{"formula": "SnTi3C2 MAX phase", "case": "gap: HSE06, wavelength: 280, period: 113, width: 34, height: 169", "xc": "Meep, on r2SCAN", "wire-grid extinction ratio at 280 nm [dB]": 35.1, "wire-grid transmittance at 280 nm [%]": 46}